{"compound": "BaCa2AgF8", "space_group": "P-1", "method": "DFT-r2SCAN", "electrons per atom (filled shells, Ag 4d)": 9.3, "band centre from the valence band top (filled shells, Ag 4d) [eV]": -2.14, "electrons per atom (filled shells, Ba 5p)": 5.9, "band centre from the valence band top (filled shells, Ba 5p) [eV]": -9.20, "electrons per atom (filled shells, F 2p)": 5.8, "band centre from the valence band top (filled shells, F 2p) [eV]": -2.33}
{"compound": "ScRuRhIn", "space_group": "Pmmm", "method": "DFT-r2SCAN", "electrons per atom (filled shells, In 5s)": 1.0, "band centre from the Fermi level (filled shells, In 5s) [eV]": -6.43, "electrons per atom (filled shells, In 5p)": 2.2, "band centre from the Fermi level (filled shells, In 5p) [eV]": -3.00}
{"compound": "TiPd2Bi", "space_group": "P4/mmm", "method": "DFT-r2SCAN", "electrons per atom (filled shells, Bi 6p)": 3.3, "band centre from the Fermi level (filled shells, Bi 6p) [eV]": -3.79}
{"compound": "Ta2NbRh3", "space_group": "P4/mmm", "method": "DFT-r2SCAN", "electrons per atom (filled shells, Ta 5d)": 3.8, "band centre from the Fermi level (filled shells, Ta 5d) [eV]": -2.69, "electrons per atom (filled shells, Nb 4d)": 4.2, "band centre from the Fermi level (filled shells, Nb 4d) [eV]": -2.42, "electrons per atom (filled shells, Rh 4d)": 8.2, "band centre from the Fermi level (filled shells, Rh 4d) [eV]": -3.11}
{"compound": "Ti2NiIrCu2Ga2", "space_group": "P-4m2", "method": "DFT-r2SCAN", "electrons per atom (filled shells, Cu 3d)": 9.7, "band centre from the Fermi level (filled shells, Cu 3d) [eV]": -3.57, "electrons per atom (filled shells, Ga 4s)": 1.2, "band centre from the Fermi level (filled shells, Ga 4s) [eV]": -7.63, "electrons per atom (filled shells, Ga 4p)": 2.8, "band centre from the Fermi level (filled shells, Ga 4p) [eV]": -3.71}
{"compound": "RbCaBr3", "space_group": "Pnma", "method": "r2SCAN+rVV10", "electrons per atom (filled shells, Rb 4p)": 6.0, "band centre from the valence band top (filled shells, Rb 4p) [eV]": -8.73, "electrons per atom (filled shells, Br 4p)": 5.8, "band centre from the valence band top (filled shells, Br 4p) [eV]": -0.84}
{"compound": "Cs2RbTlO3", "space_group": "C2/m", "method": "r2SCAN+rVV10", "electrons per atom (filled shells, Tl 6p)": 0.9, "band centre from the valence band top (filled shells, Tl 6p) [eV]": -2.16, "electrons per atom (filled shells, O 2p)": 5.1, "band centre from the valence band top (filled shells, O 2p) [eV]": -0.78}
{"compound": "LaPt2CuAl", "space_group": "I-4m2", "method": "DFT-r2SCAN", "electrons per atom (filled shells, Cu 3d)": 9.7, "band centre from the Fermi level (filled shells, Cu 3d) [eV]": -2.71, "electrons per atom (filled shells, Al 3p)": 2.1, "band centre from the Fermi level (filled shells, Al 3p) [eV]": -3.75}
{"compound": "Hf2CuGe4", "space_group": "Cmcm", "method": "DFT-r2SCAN", "electrons per atom (filled shells, Ge 4p)": 2.8, "band centre from the Fermi level (filled shells, Ge 4p) [eV]": -3.62}
{"compound": "Pr(HSeO3)(SeO3)", "space_group": "Pca21", "method": "r2SCAN+rVV10", "electrons per atom (filled shells, O 2p)": 4.8, "band centre from the valence band top (filled shells, O 2p) [eV]": -2.67}
{"compound": "Sc2Nb4Si3C3", "space_group": "C2/c", "method": "DFT-r2SCAN", "electrons per atom (filled shells, C 2p)": 3.2, "band centre from the Fermi level (filled shells, C 2p) [eV]": -3.99}
{"compound": "Sc3NiAl3Ge2", "space_group": "P-62m", "method": "DFT-r2SCAN", "electrons per atom (filled shells, Sc 3d)": 1.9, "band centre from the Fermi level (filled shells, Sc 3d) [eV]": -2.32, "electrons per atom (filled shells, Ni 3d)": 8.9, "band centre from the Fermi level (filled shells, Ni 3d) [eV]": -2.62, "electrons per atom (filled shells, Al 3p)": 2.4, "band centre from the Fermi level (filled shells, Al 3p) [eV]": -3.92}
{"compound": "Ba2UO4", "space_group": "Pbam", "method": "r2SCAN+U", "electrons per atom (filled shells, O 2p)": 5.0, "band centre from the valence band top (filled shells, O 2p) [eV]": -3.95}
{"compound": "La2Ni4Cu5", "space_group": "Fmmm", "method": "DFT-r2SCAN", "electrons per atom (filled shells, La 5d)": 2.5, "band centre from the Fermi level (filled shells, La 5d) [eV]": -2.70, "electrons per atom (filled shells, La 4f)": 0.2, "band centre from the Fermi level (filled shells, La 4f) [eV]": -1.79, "electrons per atom (filled shells, Ni 3d)": 8.9, "band centre from the Fermi level (filled shells, Ni 3d) [eV]": -1.45}
{"compound": "Ba3NiSb2O9", "space_group": "P-3m1", "method": "r2SCAN+U", "electrons per atom (filled shells, Ba 5p)": 5.9, "band centre from the valence band top (filled shells, Ba 5p) [eV]": -10.15, "electrons per atom (filled shells, Ni 3d)": 8.2, "band centre from the valence band top (filled shells, Ni 3d) [eV]": -2.60, "electrons per atom (filled shells, Sb 5s)": 0.7, "band centre from the valence band top (filled shells, Sb 5s) [eV]": -8.07}
{"compound": "C18H16N2O2", "space_group": "Pnc2", "method": "r2SCAN+rVV10", "electrons per atom (filled shells, N 2p)": 3.5, "band centre from the valence band top (filled shells, N 2p) [eV]": -4.69}
{"compound": "YRh2Ge2", "space_group": "P4/nmm", "method": "DFT-r2SCAN", "electrons per atom (filled shells, Ge 4p)": 2.8, "band centre from the Fermi level (filled shells, Ge 4p) [eV]": -3.72}
{"compound": "Ca5MgZn2", "space_group": "I4/mcm", "method": "DFT-r2SCAN", "electrons per atom (filled shells, Zn 3d)": 10, "band centre from the Fermi level (filled shells, Zn 3d) [eV]": -7.31}
{"compound": "CsZr2Br9", "space_group": "P2/c", "method": "r2SCAN+rVV10", "electrons per atom (filled shells, Cs 5p)": 6.0, "band centre from the valence band top (filled shells, Cs 5p) [eV]": -6.60, "electrons per atom (filled shells, Zr 4d)": 2.5, "electrons per atom (filled shells, Br 4p)": 5.3, "band centre from the valence band top (filled shells, Br 4p) [eV]": -1.46}
{"compound": "ordered CoSn0.5Ge0.5", "space_group": "P21/c", "method": "DFT-r2SCAN", "electrons per atom (filled shells, Co 3d)": 8.0, "band centre from the Fermi level (filled shells, Co 3d) [eV]": -1.44, "electrons per atom (filled shells, Sn 5s)": 1.4, "band centre from the Fermi level (filled shells, Sn 5s) [eV]": -7.37, "electrons per atom (filled shells, Sn 5p)": 2.6, "band centre from the Fermi level (filled shells, Sn 5p) [eV]": -3.41}
{"compound": "La3Co3Cu", "space_group": "Cmcm", "method": "DFT-r2SCAN", "electrons per atom (filled shells, Cu 3d)": 9.7, "band centre from the Fermi level (filled shells, Cu 3d) [eV]": -3.19}
{"compound": "ZrMn6Ge5Sb", "space_group": "P-6m2", "method": "DFT-r2SCAN", "electrons per atom (filled shells, Zr 4d)": 3.2, "band centre from the Fermi level (filled shells, Zr 4d) [eV]": -2.59, "electrons per atom (filled shells, Mn 3d)": 5.9, "band centre from the Fermi level (filled shells, Mn 3d) [eV]": -2.35, "electrons per atom (filled shells, Ge 4s)": 1.5, "band centre from the Fermi level (filled shells, Ge 4s) [eV]": -9.18}
{"compound": "BaHfOS2", "space_group": "P4/mmm", "method": "DFT-r2SCAN", "electrons per atom (filled shells, S 3p)": 5.0, "band centre from the valence band top (filled shells, S 3p) [eV]": -1.72}
{"compound": "C14H13F3O5", "space_group": "P-1", "method": "r2SCAN+rVV10", "electrons per atom (filled shells, C 2p)": 2.6, "band centre from the valence band top (filled shells, C 2p) [eV]": -5.49, "electrons per atom (filled shells, H 1s)": 0.7, "band centre from the valence band top (filled shells, H 1s) [eV]": -5.66, "electrons per atom (filled shells, O 2p)": 4.5, "band centre from the valence band top (filled shells, O 2p) [eV]": -4.47}
{"compound": "C30H30O6S2", "space_group": "C2", "method": "r2SCAN+rVV10", "electrons per atom (filled shells, C 2p)": 2.8, "band centre from the valence band top (filled shells, C 2p) [eV]": -4.88, "electrons per atom (filled shells, H 1s)": 0.7, "band centre from the valence band top (filled shells, H 1s) [eV]": -5.55, "electrons per atom (filled shells, O 2p)": 4.5, "band centre from the valence band top (filled shells, O 2p) [eV]": -3.60}
{"compound": "Y2Ru3Ge", "space_group": "R-3m", "method": "DFT-r2SCAN", "electrons per atom (filled shells, Ge 4p)": 2.9, "band centre from the Fermi level (filled shells, Ge 4p) [eV]": -3.80}
{"compound": "Bi4MnFe3O12", "space_group": "P1", "method": "r2SCAN+U", "electrons per atom (filled shells, Bi 6s)": 1.8, "band centre from the valence band top (filled shells, Bi 6s) [eV]": -8.78, "electrons per atom (filled shells, Bi 6p)": 1.3, "band centre from the valence band top (filled shells, Bi 6p) [eV]": -4.02, "electrons per atom (filled shells, Mn 3d)": 4.9, "band centre from the valence band top (filled shells, Mn 3d) [eV]": -3.52}
{"compound": "Y2Pt3AgAl4", "space_group": "P-4m2", "method": "DFT-r2SCAN", "electrons per atom (filled shells, Y 4d)": 2.0, "band centre from the Fermi level (filled shells, Y 4d) [eV]": -2.42, "electrons per atom (filled shells, Pt 5d)": 9.1, "band centre from the Fermi level (filled shells, Pt 5d) [eV]": -3.85, "electrons per atom (filled shells, Ag 4d)": 9.7, "band centre from the Fermi level (filled shells, Ag 4d) [eV]": -5.79}
{"compound": "Li-natrolite (Li2Al2Si3O10·2H2O)", "method": "DFT-r2SCAN", "electrons per atom (filled shells, Al 3p)": 0.7, "band centre from the valence band top (filled shells, Al 3p) [eV]": -3.35, "electrons per atom (filled shells, H 1s)": 0.4, "band centre from the valence band top (filled shells, H 1s) [eV]": -6.47, "electrons per atom (filled shells, Si 3p)": 0.9, "band centre from the valence band top (filled shells, Si 3p) [eV]": -4.04}
{"compound": "La5Pt2Al3", "space_group": "Cmcm", "method": "DFT-r2SCAN", "electrons per atom (filled shells, Al 3p)": 2.1, "band centre from the Fermi level (filled shells, Al 3p) [eV]": -1.76}
{"compound": "thiospinel MnSc2S4", "method": "DFT-r2SCAN", "electrons per atom (filled shells, Mn 3d)": 5.3, "band centre from the valence band top (filled shells, Mn 3d) [eV]": -2.49, "electrons per atom (filled shells, Sc 3d)": 1.6, "electrons per atom (filled shells, S 3p)": 4.9, "band centre from the valence band top (filled shells, S 3p) [eV]": -2.42}
{"compound": "CrAlB", "space_group": "Cmcm", "method": "DFT-r2SCAN", "electrons per atom (filled shells, Cr 3d)": 5.4, "band centre from the Fermi level (filled shells, Cr 3d) [eV]": -2.54, "electrons per atom (filled shells, Al 3p)": 2.1, "band centre from the Fermi level (filled shells, Al 3p) [eV]": -4.89, "electrons per atom (filled shells, B 2p)": 2.5, "band centre from the Fermi level (filled shells, B 2p) [eV]": -5.74}